Computed values

Hf8C4N (R-3m) by DFT (r2SCAN) => magnetic moment 0.00 μ_B/atom
PbBi4Si5O18 (Pm, No. 6) by r2SCANh => magnetic moment 0.00 μ_B/atom
thallium pyrophosphate (Tl4P2O7) (P-3m1, No. 164) by DFT (r2SCAN) => magnetic moment 0.00 μ_B/atom
TlAs3O8 (P-3) by DFT (r2SCAN) => magnetic moment 0.00 μ_B/atom
LaSbTe (P4/nmm, No. 129) by DFT (r2SCAN) => magnetic moment 0.00 μ_B/atom
HfGeO4 (I41/a) by PBE0 => magnetic moment 0.00 μ_B/atom
Mo3RuB3 (Cmcm, No. 63) by DFT (r2SCAN) (remark: the magnetic order is undecided) => magnetic moment 0.00 μ_B/atom
CsPbBr2Cl (Cmcm, No. 63) by HSEsol => magnetic moment 0.00 μ_B/atom